InGa2P3 [#156], +1.5% biaxial strain in the (0001) plane, other dimensions held by DFT (PBEsol) -> electron effective mass 0.08 m₀
ordered In0.6Ga0.4P [#160], -4.5% biaxial strain in the (0001) plane by DFT-LDA -> electron effective mass 0.07 m₀
Ca6Sb3Br2Cl [P31m] by r2SCAN meta-GGA -> electron effective mass 0.35 m₀
MgPbZn2Te4 [#115] by SCAN -> electron effective mass 0.25 m₀